Computed values

Task: estimate the HSE06 on r²SCAN geometries result for an O vacancy (charge +1; the missing O was bonded to 2 Ga and 2 Zn; nearest metals Ga at 1.6 Å, Zn at 1.9 Å, Zn at 2.4 Å, Ga at 2.4 Å and Zn at 3.5 Å) in amorphous InGaZnO4 (remark: not checked against measurements; a learned potential made the glass; this form is never the stable one in HSE06).
Answer: standard deviation of the full EPR spectrum due to In, Ga and H hyperfine splittings 46.6 mT, square root of the second central moment of the full EPR spectrum due to In, Ga and H hyperfine interactions without the nucleus contributing most 3.4 mT and spin participation ratio (as a fraction of a cell of about 170 atoms) 0.044